Computed values

harmonic transition-state theory on r2SCAN+rVV10//rev-vdW-DF2 run on NH2* + O* → NH* + OH* on Si/Ti-terminated C54-type TiSi2(131) (a < b < c setting) (remark: the same calculation in rev-vdW-DF2 missed its lab check on barriers; a much lower path may exist) finished: log₁₀(k_1/s⁻¹), forward step, per site with θ = 1 for each adsorbed reactant, T = 200 °C = -2.5, log₁₀(k_1/s⁻¹), forward step, per site with θ = 1 for each adsorbed reactant, T = 300 °C = 0.2, log₁₀(k_1/s⁻¹), forward step, per site with θ = 1 for each adsorbed reactant, T = 400 °C = 2.2, lg(k_rev/s⁻¹) at 300 °C, site-normalised, unit coverages = 0.8
harmonic transition-state theory on r2SCAN+rVV10//rev-vdW-DF2 run on AlH(CH3)Cl(ads) → AlHCl(ads) + CH3(ads) on NiAl(100) with Al termination (remark: the same calculation in rev-vdW-DF2 missed its lab check on barriers) finished: log10(k_1/s⁻¹), forward step, T = 200 °C = 7.3, log10(k_1/s⁻¹), forward step, T = 300 °C = 8.2, log10(k_1/s⁻¹), forward step, T = 400 °C = 8.8, lg(k_rev/s⁻¹) at 300 °C, site-normalised, unit coverages = 6.1, log₁₀ of the surface reaction probability per collision from the gas phase at 300 °C = 0.0
harmonic transition-state theory on optB88-vdW//rev-vdW-DF2 run on dissociation of adsorbed BH2OC(CH3)(CHC(CH3)(O)) into adsorbed BHOC(CH3)(CHC(CH3)(O)) and an adsorbed H atom on the (100) surface of Rh (remark: the same calculation in rev-vdW-DF2 missed its lab check on barriers; a lower, chelated state may have been missed) finished: log10(k_1/s⁻¹), forward step, T = 200 °C = 9.8, log10(k_1/s⁻¹), forward step, T = 300 °C = 10.3, log10(k_1/s⁻¹), forward step, T = 400 °C = 10.7
harmonic transition-state theory on RPBE//rev-vdW-DF2 run on reaction Co(EtCp)2* → Co(EtCp)* + (EtCp)* on Si-terminated CoSi2(111) precovered with 2.7 N(CH3)2 per nm², surface cell area 1.49 nm² (remark: may be too fast, as any rise to the separated fragments isn't counted; the reactant is unbound in this method, so this means little) finished: log10(k_1/s⁻¹), forward step, T = 200 °C = -18.9, log10(k_1/s⁻¹), forward step, T = 300 °C = -13.5, log10(k_1/s⁻¹), forward step, T = 400 °C = -9.7